{"formula": "4H-silicon carbide", "sg": "#186", "case": "boron atom occupying a silicon lattice site next to a chlorine atom occupying a carbon lattice site, 4H polytype, charge +2, on the Si site with 4 C at 1.88 to 1.89 Å and the C site with 4 Si at 1.88 to 1.90 Å, atom: C with 1 B at 1.64 Å and 3 Si at 1.90 to 1.93 Å, 1.6 Å from the defect", "xc": "DFT-r2SCAN", "Bader charge of C (ground state) [e]": -2.60, "change in the Bader charge of C (from the perfect crystal) [e]": 0.13}
{"formula": "Si vacancy with added 2 H near the interface of HfO2/SiO2 on Si(001)", "case": "d = 3.0 Å into Si, interface 1: upper Si(001)/SiO2", "xc": "DFT-HSE06", "remark": "one site in one model; a nearby site is lower; a lower state of another sort isn't counted; not checked against measurements", "binding energy (positive if bound) relative to 2 free H atoms (charge +1 before and after) [eV]": 6.20, "binding energy (positive if bound) relative to 2 free H atoms (charge 0 before and after) [eV]": 6.35, "binding energy (positive if bound) relative to 2 free H atoms (charge -1 before and after) [eV]": 6.02, "binding energy (positive if bound) relative to 2 free H atoms (Fermi level at the VBM of Si) [eV]": 6.25, "binding energy (positive if bound) relative to 2 free H atoms (Fermi level at mid-gap of Si) [eV]": 6.35}
{"formula": "TiSi", "sg": "Pnma", "case": "cleavage on the (010) plane, FeB-type structure, axes b < c < a, cut between atomic planes 1.82 Å apart, with Ti and Si outermost on both sides", "xc": "DFT-r2SCAN", "density of broken bonds [per nm²]": 30.8, "longitudinal elastic stiffness along the plane's normal [GPa]": 289}
{"formula": "zinc blende AlN co-doped with 8.33% Be and 8.33% Hf on the cation sites", "case": "relaxed lattice parameters and positions (zero stress), one Al40Be4Hf4N48 SQS, no configurational averaging", "xc": "HSE06 on r2SCAN+rVV10 geometries", "remark": "not checked against measurements", "highest filled level relative to the wurtzite phase's (aligned at the anions) [eV]": -0.05, "lowest empty level relative to the wurtzite phase's (aligned at the anions) [eV]": -0.39}
{"formula": "hydroxylated bixbyite Y2O3(111), with 3.1 bridging OH per nm²", "case": "etch step *Y + *OH + HF(g) + NH3(g) → *Y-F + H2O(g) + NH3(g) (HF turning OH into H2O, with NH3 as the proton's relay), lateral cell area of 1.94 nm²", "xc": "HSE06-D3(BJ)//r2SCAN+rVV10", "remark": "not checked against measurements", "reaction energy (from the separated reactants to the separated products) [eV]": -0.58}
{"formula": "(100)-oriented orthorhombic Hf0.5Zr0.5O2 on amorphous SiO2", "case": "Zr atom (bonded to 1 N at 2.02 Å and 7 O at 2.12 to 2.54 Å; bonded to the added N; 1.4 Å into the orthorhombic Hf0.5Zr0.5O2 from the interface) at an O vacancy with added N (charge +1; 0.6 Å into the orthorhombic Hf0.5Zr0.5O2 from the interface) in a stack", "xc": "PBEsol ΔSCF on HSE06 geometries", "remark": "atoms' shifts narrowly missed their lab check; one small model of the interface; the alloy is an ordered stand-in; includes a wider rearrangement of the stack", "core-level Zr 3d binding-energy shift (relative to the mean line inside the orthorhombic Hf0.5Zr0.5O2 without the defect) [eV]": -0.27, "initial-state part of the Zr 3d shift (relative to the mean line inside the orthorhombic Hf0.5Zr0.5O2 without the defect) [eV]": -0.24, "final-state (screening) part of the Zr 3d shift (relative to the mean line inside the orthorhombic Hf0.5Zr0.5O2 without the defect) [eV]": -0.03}
{"formula": "the aqueous cleavage of the Si-Si bond of SiF-Si at a corner of a ten-atom cage cut from silicon and capped with H, as on a (111) face (a cluster model of silicon) by HF with H3O⁺", "case": "3 further explicit waters, etchant at 1 mol/L, its parts already together, associative path", "xc": "PBE0-D3(BJ)/SMD//B3LYP-D4", "remark": "this method missed its lab check", "Gibbs energy barrier at 25 °C (largest rise from the reactants or any minimum reached first) [kJ/mol]": 131.1, "log10 of the Eyring rate per bond in s⁻¹ (25 °C, 1 mol/L of preassociated etchant)": -10.2}
{"formula": "hexagonal boron nitride", "case": "beryllium atom occupying a boron lattice site next to a beryllium atom occupying a boron lattice site, at the measured lattice, charge 0, spin 1, about C1 symmetry, nucleus: B with 3 N at 1.44 to 1.46 Å, 3.97 Å from the atom with the most spin", "xc": "DFT-HSE06", "remark": "in a test radical the isotropic part was over 25% off the all-electron value", "isotropic ¹¹B hyperfine coupling a [MHz]": -9.98, "axial ¹¹B hyperfine coupling b (A∥ = a + 2b) [MHz]": 1.66}
{"formula": "aqueous-phase Si–Si bond scission in the Si(SiH3)3-SiH3 cluster model of Si through acid hydrolysis by H3O⁺", "case": "dissociative route in 1 M etchant with 3 extra explicit solvent waters", "xc": "PBE0-D3(BJ)/SMD//B3LYP-D4", "remark": "this method missed its lab check; probably too high, as the hydronium must stay beside the bond", "Gibbs energy of the reactant complex relative to the separated reactants (25 °C) [kJ/mol]": 31.9, "Gibbs energy of the first transition state relative to the separated reactants (Si-Si breaks and 2 H transfers, 25 °C) [kJ/mol]": 208.3, "Gibbs energy of the intermediate relative to the separated reactants (with the bond broken and nothing in its place, 25 °C) [kJ/mol]": 187.2, "Gibbs energy of the second transition state relative to the separated reactants (Si-O forms and H transfer, 25 °C) [kJ/mol]": 198.3, "Gibbs energy of the product complex relative to the separated reactants (25 °C) [kJ/mol]": 24.2}
{"formula": "amorphous InGaZnO4", "case": "Ga atom (bonded to 4 O; 3.49 Å from the defect) at an O vacancy (charge +2; the missing O was bonded to 1 In, 1 Ga and 2 Zn; nearest metals Zn at 2.2 Å, Zn at 2.4 Å, Ga at 2.5 Å, In at 2.6 Å and Ga at 3.5 Å)", "xc": "DFT-r2SCAN", "remark": "not checked against measurements; a learned potential made the glass; without the cell's charged background, about 0.2 eV higher per unit of positive charge; with the core hole its sign may differ", "initial-state Ga 1s binding-energy shift (relative to its element's mean in the defect-free film) [eV]": 0.24, "initial-state Ga 1s binding-energy shift (relative to the same atom without the defect) [eV]": 0.07}
{"formula": "gaseous Sn(allyl)Cl3", "case": "name: (allyl)trichlorotin", "xc": "binary-encounter-Bethe (BEB) theory on G0W0 levels//ωB97X-D3(BJ)", "remark": "not checked against measurements", "electron-impact ionization rate coefficient (Maxwellian electrons, kT = 2 eV) [m³/s]": 4.1e-16, "electron-impact ionization rate coefficient (Maxwellian electrons, kT = 3 eV) [m³/s]": 3.9e-15, "electron-impact ionization rate coefficient (Maxwellian electrons, kT = 5 eV) [m³/s]": 2.8e-14, "electron-impact ionization rate coefficient (Maxwellian electrons, kT = 10 eV) [m³/s]": 1.5e-13}
{"formula": "regular Hf-O bond near the interface of HfO2 on Ge(001)", "case": "1.8 Å into the amorphous HfO2 from interface 1, the upper (001) face of Ge against HfO2, total charge 0, reaction: among the atoms of Hf-O + H2O, a step that breaks Ge-Ge, O-Hf, O-Hf, Hf-O and O-H and forms Ge-O, Hf-O, Hf-O and O-H", "xc": "DFT-HSE06", "remark": "one path at one site in one model; an end point may not be fully relaxed; the path dips below its start; not checked against measurements", "energy of the initial state relative to the neutral site alone and H2O in the gas [eV]": -0.40}
{"formula": "α-Al2O3", "sg": "R-3c", "case": "Ca on Al's site next to Ga on Al's site, charge 0, spin 1/2, about C1 symmetry, nucleus: Ca with 6 O at 2.08 to 2.32 Å, part of the defect, 4.13 Å from the atom with the most spin", "xc": "r2SCAN on HSE06 geometries", "remark": "the isotropic part lacks core polarization", "isotropic ⁴³Ca hyperfine coupling a [MHz]": -7.05, "axial ⁴³Ca hyperfine coupling b (A∥ = a + 2b) [MHz]": -3.39}
{"formula": "beta-silicon nitride", "case": "vanadium atom occupying a silicon lattice site, charge 0, spin 1/2, about Cs symmetry, nucleus: N with 2 Si at 1.71 to 1.72 Å and 1 V at 1.84 Å, 1.84 Å from the atom with the most spin, mean of 3 alike", "xc": "PBEsol on HSE06 geometries", "isotropic ¹⁴N hyperfine coupling a [MHz]": -5.49, "axial ¹⁴N hyperfine coupling b (A∥ = a + 2b) [MHz]": -1.24, "quadrupole coupling eQVzz/h of ¹⁴N [MHz]": 0.75, "net spin on the atom (in its Voronoi cell) [electrons]": -0.002}
{"formula": "amorphous In-Ga-Zn oxide (In:Ga:Zn = 3:2:1)", "case": "O atom (bonded to 3 In and 1 Ga; 3.57 Å from the defect) at an O vacancy (charge +2; the missing O was bonded to 1 In, 1 Ga and 1 Zn; nearest metals Ga at 2.1 Å, Zn at 2.1 Å, In at 2.2 Å, Ga at 3.1 Å and Ga at 3.3 Å)", "xc": "HSE06 on r2SCAN geometries", "remark": "such values missed their lab check; a learned potential made the glass", "quadrupole coupling C_Q of ¹⁷O [MHz]": 2.56}
{"formula": "cleavage of adsorbed C2H2 to adsorbed CHC plus adsorbed H on Ru/Si-terminated CsCl-type RuSi(110) precovered to 9.3 SiCl per nm²", "case": "simulation cell of 0.97 nm² in the surface plane", "xc": "r2SCAN+rVV10//rev-vdW-DF2", "remark": "the same calculation in rev-vdW-DF2 missed its lab check on clean surfaces' barriers; the layer has a lower arrangement that the search missed; the surface itself rearranges; the layer rearranges into a lower form than its reference", "energy of the transition state less that on the clean surface, both relative to the gas [eV]": 1.04}
{"formula": "pristine TiN(100)", "case": "ordered monolayer of the thiol C6HF5S (R-SH → RS* + ½ H2, R = pentafluorophenyl), areal density 3.2 nm⁻², 2-molecule supercell", "xc": "rev-vdW-DF2", "remark": "this kind of calculation missed its lab check; such changes were mostly too negative", "change in work function on coating [eV]": 2.20}
{"formula": "MgO (magnesia)", "case": "rhenium atom occupying a magnesium lattice site, net spin moment: 2 μB for charge +3, 3 μB for charge +2", "xc": "DFT-HSE06", "remark": "the carrier changes its orbital on the way; such barriers missed their lab check, and real ones can be far lower", "Marcus capture barrier (hole capture at charge +2) [eV]": 0.00}
{"formula": "AlN (aluminum nitride)", "case": "carbon atom occupying a nitrogen lattice site next to a hafnium atom occupying an aluminum lattice site, charge -1, spin 1/2, about Cs symmetry, nucleus: Al with 4 N at 1.90 to 1.94 Å, 2.95 Å from the atom with the most spin, mean of 2 alike", "xc": "DD-PBE0 on HSE06 geometries", "quadrupole coupling eQVzz/h of ²⁷Al [MHz]": -1.77, "net spin on the atom (in its Voronoi cell) [electrons]": 0.150}
{"formula": "hydrogenated amorphous silicon (a-Si:H) containing 10% hydrogen (H12Si108 supercell)", "case": "reaction Si-H + NH3 → Si-NH2 + H2 of one molecule with one Si-H bond, at a 1.5 Å bond chosen as representative, where the Si under attack has one H neighbor at 1.50 Å and three Si at 2.33, 2.35 and 2.48 Å, and the leaving H is bound to 1 Si", "xc": "transition-state theory on r2SCAN+rVV10", "remark": "not checked against measurements; a learned potential made the glass; other bonds change too; may be several orders of magnitude too high; the highest of 2 saddles; the molecule is no longer intact at the start; no tunnelling or back reaction", "log10 of the rate constant in s⁻¹ (once the molecule is beside the bond, 25 °C)": 7.1}
{"formula": "EtOH adsorbed on fluorinated rutile GeO2(110), with 5.6 terminal F and 5.6 bridging F per nm²", "case": "not dissociated, surface concentration 0.93E14 cm-2", "xc": "HSE06-D3//r2SCAN+rVV10", "remark": "not checked against measurements; the gap nearly closes, so it's sensitive to the cell and method; depends on the slab's thickness", "adsorption energy (negative if bound) [eV]": -0.44}
{"formula": "the aqueous cleavage of the Si-O bond of Si(OSiH3)F2-OSiH3 (a cluster model of SiO2) by water", "case": "6 further explicit waters, in pure water, associative path", "xc": "ωB97M-V/SMD//B3LYP-D4", "remark": "this method missed its lab check", "Gibbs energy barrier at 25 °C (largest rise from the reactants or any minimum reached first) [kJ/mol]": 43.3, "log10 of the Eyring rate per bond in s⁻¹ (25 °C, in pure water)": 5.2}
{"formula": "TiSi2 (titanium disilicide)", "sg": "#63", "case": "solute Zr atoms, rich limits from the elemental reference phases or the onset of spontaneous vacancy formation, neglecting secondary compound phases", "xc": "PBEsol on r2SCAN geometries", "remark": "the same calculation in r2SCAN missed its lab check; this route is in doubt", "equilibrium activation energy of diffusion by Ti vacancies, from its most stable site (Ti-rich) [eV]": 8.60, "equilibrium activation energy of diffusion by Ti vacancies, from its most stable site (Si-rich) [eV]": 6.59}
{"formula": "bare monoclinic HfO2(001)", "case": "C atom (bonded to 3 H and C; one of 3 alike) of intact adsorbed GaEt3, coverage 0.95 per nm²", "xc": "r2SCAN+rVV10", "remark": "the surface is metastable, as it has a lower form", "shortest bond length C-H [Å]": 1.09, "longest bond length C-H [Å]": 1.10, "bond length C-C [Å]": 1.53, "height above the adsorbate-free surface's top heavy atom [Å]": 2.1}
{"formula": "amorphous In-Ga-Zn oxide (In:Ga:Zn = 1:1:4)", "case": "In atom (bonded to 5 O at 2.04 to 2.25 Å), defect-free, quenched sample 6", "xc": "HSE06 on r2SCAN geometries", "remark": "such values missed their lab check, which had only other elements; a learned potential made the glass; the sign means little, as η is near 1", "quadrupole coupling C_Q of ¹¹⁵In [MHz]": -285}
{"formula": "MoO2Cl2 adsorbed on Si-terminated tetragonal MoSi2(112) precovered with 4.0 N(CH3)2 per nm²", "case": "1.24 nm² cell", "xc": "rev-vdW-DF2", "remark": "the surface itself rearranges; it may split as it lands", "net Bader charge on the adsorbate [e]": -3.04, "work function change on adsorption [eV]": 0.55, "highest harmonic wavenumber of the adsorbate [cm-1]": 631}
{"formula": "Ir(CH2CHCH2)(CO)3* → Ir(CH2CCH2)(CO)3* + H* on Ir(111) precovered with 3.1 CH2CHCH2/nm²", "case": "simulation cell of 1.61 nm² in the surface plane", "xc": "rev-vdW-DF2", "remark": "the barrier may be far too high, as the path may not begin at the reactant's lowest pose", "C-H distance in the transition state (breaking bond) [Å]": 1.43, "magnitude of the transition state's imaginary frequency (rigid slab) [cm-1]": 430, "net Bader charge on the adsorbate in the transition state [e]": -0.69, "zero-point correction to the forward barrier [eV]": -0.15}
{"formula": "an adatom of Sn on free-standing monolayer 1T-HfS2", "xc": "DFT-HSE06", "most stable charge with Fermi level in mid gap [e]": 2, "highest stable charge [e]": 2, "lowest stable charge [e]": 0.00}
{"formula": "a-In-Zn-O (cation ratio In:Zn = 1:5)", "case": "O atom (bonded to 3 In and 1 Zn; to 2 In and 1 Zn without the defect; 2.89 Å from the defect) at interstitial H (charge +1; as a hydroxyl; nearest metals Zn at 2.4 Å, Zn at 2.4 Å, Zn at 2.5 Å, In at 2.7 Å and Zn at 2.7 Å)", "xc": "LAK on r2SCAN geometries", "remark": "such values missed their lab check; a learned potential made the glass", "quadrupole coupling C_Q of ¹⁷O [MHz]": 2.78}
{"formula": "I-adsorbed Si(100) (θ = 3.4 I/nm², clean starting surface: p(2×2), buckled dimers)", "case": "lateral cell area of 1.18 nm²", "xc": "rev-vdW-DF2//r2SCAN+rVV10", "remark": "r2SCAN+rVV10 missed its lab check on level shifts", "shift of the vacuum level from the unmodified surface (against the potential deep in the slab) [eV]": 0.15}
{"formula": "short-circuited TiN(111)/Al0.67Sc0.33N(0001)/TiN(111) capacitor with a wurtzite film and Ti-terminated electrodes", "case": "8 cation planes thick, ordered alloy with zigzag chains of the rarer cation, rock-salt TiN strained to fit the film, single domain, with Ga in place of all the outermost cations at its top interface, polarized toward the top interface, at the interface that the polarization points toward", "xc": "r2SCAN+rVV10", "remark": "not checked against measurements; the electrode is strained by up to 5.6%; an interface reacted; the film reconstructed here", "areal density of contacts from the film's N to the electrode's Ti [per nm²]": 32.6, "shortest length of contacts from the film's N to the electrode's Ti [Å]": 2.07, "mean length of contacts from the film's N to the electrode's Ti [Å]": 2.07, "areal density of contacts from the film's Ga to the electrode's Ti [per nm²]": 25.3, "shortest length of contacts from the film's Ga to the electrode's Ti [Å]": 2.58, "mean length of contacts from the film's Ga to the electrode's Ti [Å]": 2.85}
{"formula": "rutile-phase TiO2 containing 3 Ta and 1 Li in place of Ti atoms per 16 formula units", "case": "minimum-energy configuration among those examined, no residual stress, sp. gr. Cm", "xc": "DFT-PBEsol", "remark": "not checked against measurements; the rutile cell can't hold a distortion that may lower it", "lowest zone-center optical phonon (48-atom cell, no LO-TO splitting) [cm-1]": 43, "highest zone-center optical phonon (48-atom cell, no LO-TO splitting) [cm-1]": 874}